DFT results

Formula	Case	Theory	Remark	Thermodynamic threshold (T = 0 K) [eV]
the gas-phase dissociative ionization e⁻ + ZrCp(NMe2)3 → ZrCp(NMe2)2 + NMe2⁺ + 2 e⁻	-	PBE0-D3(BJ)//ωB97X-D3(BJ)	not checked against measurements; a ground state's spin is unsure; the ion is taken intact, though it has a lower isomer	12.09
gas-phase dissociative electron attachment e⁻ + Mo(iPrCp)2H → Mo(iPrCp)2⁻ + H	-	ωB97M-V//ωB97X-D3(BJ)	not checked against measurements	2.11
the gas-phase ion-pair formation e⁻ + Hf(SiH3)Cl3 → HfCl3⁺ + SiH3⁻ + e⁻	-	B2GP-PLYP-D3(BJ)//ωB97X-D3(BJ)	not checked against measurements	9.22
gas-phase dissociative ionization e⁻ + MoCl(PMe3) → MoCl⁺ + PMe3 + 2 e⁻	-	CCSD(T)//ωB97X-D3(BJ)	not checked against measurements	9.86
gas-phase dissociative electron attachment e⁻ + Ta(NtBu)(NH2)3 → Ta(NtBu)(NH2)2 + NH2⁻	-	PBE0-D3(BJ)//ωB97X-D3(BJ)	not checked against measurements	3.80
gas-phase dissociative ionization e⁻ + B(CH2tBu)Cl2 → B(CH2tBu)Cl + Cl⁺ + 2 e⁻	-	B2GP-PLYP-D3(BJ)//ωB97X-D3(BJ)	not checked against measurements	17.96
gas-phase ion-pair formation e⁻ + BMe2(AsH3) → BMe2⁻ + AsH3⁺ + e⁻	-	ωB97M-V//ωB97X-D3(BJ)	not checked against measurements; the neutral has a lower form	10.08
gas-phase dissociative ionization e⁻ + TaMeCl2 → TaMeCl + Cl⁺ + 2 e⁻	-	CCSD(T)//ωB97X-D3(BJ)	not checked against measurements; a ground state's spin is unsure	17.99
gas-phase dissociative ionization e⁻ + TiCpBr3 → TiBr3⁺ + Cp + 2 e⁻	-	PBE0-D3(BJ)//ωB97X-D3(BJ)	not checked against measurements	11.82
gas-phase dissociative ionization e⁻ + SiF3(dmae) → SiF3⁺ + dmae + 2 e⁻	dmae: 2-dimethylaminoethoxo	ωB97M-V//ωB97X-D3(BJ)	not checked against measurements	14.65
reaction SiHClBr₂(g) + e⁻ → SiHClBr⁻(g) + Br(g)	-	r2SCAN-D4//ωB97X-D3(BJ)	not checked against measurements	1.59
dissociative electron ionisation of an isolated SiCl₂I₂ molecule into SiCl₂I⁺, atomic iodine and 2 outgoing electrons	-	PBE0-D3(BJ)//ωB97X-D3(BJ)	not checked against measurements	10.64
the gas-phase ion-pair formation e⁻ + GeF4(OMe2) → GeF3(OMe2)⁺ + F⁻ + e⁻	-	ωB97M-V//ωB97X-D3(BJ)	not checked against measurements	8.89
gas-phase dissociative ionization e⁻ + NMe2Pr → nPr⁺ (rearranged) + NMe2 + 2 e⁻	parent molecule: N,N-dimethylpropylamine	B2GP-PLYP-D3(BJ)//ωB97X-D3(BJ)	this method's mean absolute error is over its lab check's limit	10.39
the gas-phase dissociative ionization e⁻ + SnCl2(OtBu) → SnCl(OtBu)⁺ + Cl + 2 e⁻	-	B2GP-PLYP-D3(BJ)//ωB97X-D3(BJ)	not checked against measurements	10.80
reaction C₂H₅(g) + e⁻ → CH₃CH⁻(g) + H(g)	parent molecule: ethyl radical	B2GP-PLYP-D3(BJ)//ωB97X-D3(BJ)	not checked against measurements	4.27
the gas-phase dissociative electron attachment e⁻ + GeCl3(NCO) → GeCl2(NCO)⁻ + Cl	-	PBE0-D3(BJ)//ωB97X-D3(BJ)	not checked against measurements	0.01
H⁻ + CCl₃CH₂⁺ (rearranged) ion-pair channel of gas-phase CH₃CCl₃ under electron impact	parent molecule: 1,1,1-trichloroethane	ωB97M-V//ωB97X-D3(BJ)	not checked against measurements	11.17
gas-phase ion-pair dissociation e⁻ + GeBr₄ → GeBr₃⁺ + Br⁻ + e⁻	-	r2SCAN-D4//ωB97X-D3(BJ)	not checked against measurements	7.86
gas-phase dissociative electron attachment e⁻ + ScH(OMe)2 → Sc(OMe)2⁻ + H	-	ωB97M-V//ωB97X-D3(BJ)	not checked against measurements	2.45
the gas-phase dissociative electron attachment e⁻ + SiBr(NMe2)3 → Si(NMe2)3 + Br⁻	-	PBE0-D3(BJ)//ωB97X-D3(BJ)	not checked against measurements	1.04
dissociative electron ionisation of an isolated TeHF molecule into TeF⁺, atomic hydrogen and 2 outgoing electrons	-	ωB97M-V//ωB97X-D3(BJ)	not checked against measurements	11.78
gas-phase ion-pair formation e⁻ + SiH2(NsBu2) → SiH(NsBu2)⁺ + H⁻ + e⁻	-	B2GP-PLYP-D3(BJ)//ωB97X-D3(BJ)	not checked against measurements	9.13
gas-phase ion-pair formation e⁻ + Mg(vinyl)Cl → Mg(vinyl)⁺ + Cl⁻ + e⁻	-	B2GP-PLYP-D3(BJ)//ωB97X-D3(BJ)	not checked against measurements	7.99